Simulation summary

Task: estimate the DFT-PBEsol result for a neutral Y vacancy in YInN2 (space group R-3m) (28-atom cell).
Answer: mean radial displacement of the defect's first coordination shell (positive outward) 0.160 Å and largest displacement of a host atom 0.162 Å

Task: estimate the DFT (LDA) result for CrGe2S3 (space group Immm).
Answer: volume 17.2 Å^3/atom

Task: estimate the DFT-PBE result for a neutral vacant magnesium site in S-phase Al$_2$CuMg (32-atom cell).
Answer: D(E) averaged from about 0.4 eV below to about 0.4 eV above E$_F$ 0.289 states/eV per atom

Task: estimate the HSE03 result for a neutral hafnium-on-zirconium antisite in a sheet of ordered Hf$_{0.5}$Zr$_{0.5}$Se$_2$ (24-atom cell).
Answer: electron affinity χ 4.89 eV